1. interstitial-type O defect near the boundary of non-crystalline HfO2 on non-crystalline In2O3, 1.4 Å into the amorphous In2O3 from interface 1, bonded to 2 In + 1 O at charge +2, bonded to 4 In at charge -2: TASK (remark: one site in one model; includes a wider rearrangement of the stack; the defect moves or rebonds away from this site; not converged with the cell's size; its depth differs with its charge; the same calculation in HSE06 missed its lab check) spacing of the (q/q−1) and (q+1/q) charge transition levels, U_eff = ε(q/q−1) − ε(q+1/q), at q = +1 0.05 eV
2. monoclinic hafnium oxide, complex formed by a Sc substitutional on Hf and a Sn substitutional on Hf, charge 0, spin 1/2, about C1 symmetry: DD-PBE0 on HSE06 geometries total spin population on the Hf atoms -0.03 electrons, total spin population on the O atoms 1.04 electrons, total spin population on the Sc atoms -0.01 electrons, total spin population on the Sn atoms 0.00 electrons
3. monoclinic YAl3N4 (#8), Bi substitutional on Y, an ordered alloy: r2SCAN with HSE06 band edges most positive thermodynamically stable charge state 2 e
4. clean RuO2(110) surface, ordered monolayer of the phosphonic acid C8H19O3P (R-PO(OH)2 → RPO3H* + H*, R = octyl, H* on a surface anion): BEEF-vdW on rev-vdW-DF2 geometries (remark: not checked against measurements; r2SCAN+rVV10's magnetism here may be an artefact; a small difference, which magnifies errors; at one density or more, without spin, though the layer may be magnetic) ΔE per added molecule (2.55 → 3.40 molecules/nm², ΔE < 0 favorable) -1.2 eV
5. migration of Co along a Σ3 [1-10](111) symmetric tilt grain boundary in fcc-Cu: RPBE (remark: the same calculation in r2SCAN missed its lab check) vacancy-mediated migration barrier of substitutional Co on Cu sites along [1-10], as an Co–vacancy pair 0.84 eV, vacancy-mediated migration barrier of substitutional Co on Cu sites along [11-2], as an Co–vacancy pair 0.84 eV
6. Ta-O bond breaking by HF2⁻(aq) in Ta2O5 modeled as a TaO(OH)2-OTaO(OH)2 cluster, no further explicit waters, etchant at 1 mol/L, a path on which the metal first binds the new group: ωB97M-V/C-PCM//B3LYP-D4 (remark: this method missed its lab check; no saddle was found, so a constrained structure stands in for it; includes the metal's uptake of water; the metal may hold too few waters; with so few waters the separated reactants lie too high, so the etchant seems too reactive; forms with a further bridge, which can be much lower, were left out) free energy at 25 °C of the third activated complex (cleavage of the Ta-O bond) with the separated reactants taken as zero -76.2 kJ mol⁻¹
7. the reactant complex of the gas-phase abstraction Rh(MeCp)(chd) + OH → Rh(cyclo[CH2CHCHCHCHCH])(MeCp) + H2O, doublet; chd: 1,3-cyclohexadiene: ωB97X-D3(BJ) carbon–hydrogen distance for the bond that the reaction cleaves 1.10 Å, Mayer bond index of the C-H bond that the reaction cleaves 0.92, O–H distance (bond formed in the reaction) 2.36 Å, O-H Mayer bond order (bond formed by the reaction) 0.00
8. reaction Si3H8* → SiH3SiHSiH3* + H* on Si-terminated CoSi2(111) precovered with 2.7 Me-amd per nm², 1.49 nm² cell, Me-amd: N,N'-dimethylacetamidinate: RPBE//rev-vdW-DF2 (remark: the layer rearranges into a lower form than its reference; the layer has a lower arrangement that the search missed; the surface itself rearranges; the layer rearranges into a higher form than its reference, and a lower one may exist) reverse barrier height, Eb,rev, from products at infinite separation on the surface 0.23 eV
9. uncovered (111) face of rhodium, band of the C-C stretch of CH bonded to two C and Rh (mixed with the bend of CH bonded to two C and Rh; the higher in wavenumber of 2 such; 2 modes per cell) at the reacting site before the step C5H5* + H* → CpH (earlier: CpH dissociates at a bond to H), 1.0 nm² cell: rev-vdW-DF2 (remark: not checked against measurements) IIR per cell (E ⊥ surface) 0.0 km/mol
10. O vacancy decorated with 2 H atoms near the (001) interface of monoclinic HfO2 on amorphous SiO2, 0.2 Å into the monoclinic HfO2 from interface 1: TASK (remark: one site in one model; one charge is only metastable; the passivant doesn't stay bonded at the defect; the defect moves or rebonds away from this site; a nearby site is lower; a lower state of another sort isn't counted; the same calculation in HSE06 missed its lab check) thermodynamic transition level ε(+4/+3) referenced to the valence band maximum of monoclinic HfO2 6.44 eV
11. gallium nitride, Rh substitutional on Ga, charge +1, spin 1/2, about C1 symmetry, nucleus: N with 3 Ga at 1.94 to 1.98 Å and 1 Rh at 2.00 Å, 2.0 Å from the atom with the most spin: PBEsol on HSE06 geometries isotropic hyperfine parameter A_iso of ¹⁴N 18.1 MHz, ¹⁴N dipolar HFCC A_dip (A∥ = A_iso + 2A_dip) 7.78 MHz, ¹⁴N NQCC 0.86 MHz, net unpaired spin inside the atomic Voronoi polyhedron 0.156 electrons
12. dried amorphous SiO2 substrate with exposed, strained silicon sites and 1.4 × 10¹⁴ free OH groups per cm², N atom (bonded to 2 C and Si) of intact adsorbed SiH2(NEt2)2, coverage 0.69 per nm²: r2SCAN ΔSCF on r2SCAN+rVV10 geometries (remark: its lab check passed, but had no case like this; one small patch, and a learned potential made the glass; the surface is metastable, as it has a lower form; at best metastable, as a reacted form is lower) N 1s core-level binding energy (CLBE, from the surface's pre-adsorption vacuum level, aligned to one measured peak) 404.65 eV